Calculated properties

Crystal & Symmetry & Case & Method & Result & experimental value \\
\hline
Pd$_2$Ge & #194 & - & PBE & a-axis lattice constant 4.316 Å; lattice constant c 5.699 Å; density ρ 10.31 g/cc; average distance from each atom to its closest neighbor 2.611 Å & Pd2Ge (Fe2P type, P-62m): density 10.69 g/cm³ (X-ray density) \\
Mg2Cd2SeTe3 & Cm & -0.8% uniaxial strain along [001] & r²SCAN & E$_{strained}$ − E$_{unstrained}$ 0.277 meV/atom; uniaxial stress (tension positive) -0.307 GPa & - \\